Computed values

Task: estimate the PBEsol result for orthorhombic AgIrRu₂ [#47].
Answer: bulk modulus 245 GPa

Q: What does PBEsol give for orthorhombic InAuNiPd [#47]?
A: The bulk modulus is 168 GPa.

Q: What does PBEsol give for AgZn2BO4 [I-42m]?
A: The bulk modulus is 162 GPa.

Task: estimate the PET-OMAD-S (machine-learned potential) result for orthorhombic Sc₃SbTe₂ [#71].
Answer: bulk modulus 69 GPa